DFT results

Task: estimate the DFT-PBEsol result for Ge₆SSe₄Te in P1.
Answer: a-axis length 3.939 angstrom, b lattice parameter 6.814 angstrom and lattice parameter c 10.71 angstrom

Q: What does DFT-r2SCAN give for AuInO₂ in R3̄m (remark: doubtful: the gap is so narrow that the bands may be inverted)?
A: The hole effective mass mh* harmonically averaged over directions is 0.513 m_0.

Task: estimate the DFT-PBEsol result for the MnNi₂Zn(100) surface in I4/mmm (3.7 Å film).
Answer: magnetization M 1.17 Bohr magnetons per atom

Task: estimate the MACE-MPA-0 (machine-learned potential) result for Mg₃Rh₃In in R3̄m.
Answer: Hill shear modulus 51.96 GPa, E_Hill 131.3 GPa, C11 175.4 GPa, C12 64.02 GPa, C13 51.64 GPa and C33 150.4 GPa